{"formula": "stishovite (SiO2)", "sg": "P42/mnm", "case": "+3% uniaxial strain along [100], other dimensions held", "experiment": "unstrained SiO2 (amorphous, fused silica): static permittivity 3.78", "xc": "PBEsol", "ε(0)": 11.9}
{"formula": "rock-salt AlSb", "sg": "Fm-3m", "experiment": "AlSb (F-43m): bulk modulus 58.17 GPa", "xc": "LDA", "bulk modulus B [GPa]": 70}
{"formula": "Ga2S2Se", "sg": "Imm2, orthorhombic", "case": "+2.4% biaxial strain in the (100) plane", "xc": "PBE", "energy difference ΔE with respect to the unstrained lattice [meV/atom]": 4.339, "average in-plane normal stress (+ tensile, − compressive) [GPa]": 1.369}
{"formula": "ordered Al0.75In0.25N", "sg": "I4/mmm, tetragonal", "case": "+2.4% uniaxial strain along [001]", "xc": "PBEsol", "mean transverse normal strain [%]": -0.676}
{"formula": "CsCl-type LiPb", "xc": "PBEsol", "bulk modulus B [GPa]": 37}
{"formula": "Ag4InMg3", "sg": "R-3m, rhombohedral", "xc": "vdW-DF2", "volume per atom [Å³ per atom]": 20.6}
{"formula": "Ga2In2S2SeTe", "sg": "P3m1, trigonal", "xc": "PBE+D3(BJ)", "volume per atom [Å³ per atom]": 26.6}
{"formula": "zinc difluoride", "sg": "Fm-3m, cubic", "experiment": "ZnF2 (P42/mnm): band gap 7.0 eV", "xc": "GW (G0W0 from PBE)", "theoretical minimum vertical band gap [eV]": 6.910}
{"formula": "ZnGaAlO4", "sg": "R3m", "case": "+2.25% shear strain between [11-20] and [1-100]", "xc": "LDA", "electron effective mass [m_0]": 0.28}
{"formula": "B2 MgSc", "sg": "Pm-3m, cubic", "case": "+1% uniaxial strain along [110]", "xc": "PET-MAD-S 1.6 (machine-learned potential)", "remark": "without LO-TO splitting", "highest Γ-point phonon frequency [1/cm]": 276}
{"formula": "AgLi", "sg": "Pm-3m, cubic", "case": "on the lattice of ScAg", "xc": "PW91", "DOS near EF (about ±0.2 eV) [states/eV per atom]": 0.307, "average Fermi velocity [10⁵ m/s]": 8.972}
{"formula": "chromium sulfur bromide", "case": "free-standing 2D crystal", "xc": "HSE06", "E_vac − E_VBM [eV]": 6.83}